First-principles data

1. CsInSe [C2/m]: PET-OMat-S (machine-learned potential) (remark: doubtful: it relaxed to a cell whose proportions differ from the given one's by over 8%) formation energy -0.76 eV/atom
2. TaHf₂YO₈ [I-4m2]: DFT (LDA) formation energy -3.43 eV/atom
3. Al₃Ru₆TaZr₂ [Cmmm]: mBEEF (remark: doubtful: it includes the strain energy of another functional's geometry) formation energy -0.80 eV/atom
4. NbLaSe₄ [I4₁/a]: r2SCAN+D3(BJ) (remark: doubtful: it includes the strain energy of another functional's geometry) formation energy -1.31 eV/atom
5. ordered Ga₀.₄Al₀.₆P₀.₆As₀.₄ [R3m]: SevenNet-l3i5 (machine-learned potential) formation energy -0.51 eV/atom
6. Tl₄CdSb₄Te [R3m]: DFT-r2SCAN formation energy -0.02 eV/atom
7. LiAg₂Sb [P6₃/mmc]: DFT-PBEsol formation energy -0.15 eV/atom
8. AlGa₂BAs₄ [P3m1]: vdW-DF3-opt1 formation energy -0.12 eV/atom
9. SrBaN₂Cl [P-1]: r2SCAN-L formation energy -1.36 eV/atom
10. Sc4Mn5RuSn2 [C2/m]: DFT-HSE06 formation energy -0.21 eV/atom
11. SnNiSb [Pmn2₁]: SevenNet-l3i5 (machine-learned potential) (remark: doubtful: it relaxed to a cell whose proportions differ from the given one's by over 8%) formation energy -0.18 eV/atom
12. Ru₃Co₃Ta₂ [Fmmm]: optPBE-vdW formation energy -0.20 eV/atom
13. KC2O2 [C2/m]: DFT-PBEsol formation energy -1.09 eV/atom
14. BiSF [P6₃mc]: SevenNet-l3i5+D3(BJ) (machine-learned potential) formation energy -1.33 eV/atom
15. SrGa5 [P6/mmm]: AM05 (remark: doubtful: it includes the strain energy of another functional's geometry) formation energy -0.29 eV/atom
16. GaSrCsCl₆ [P312]: MS-B86bl formation energy -1.73 eV/atom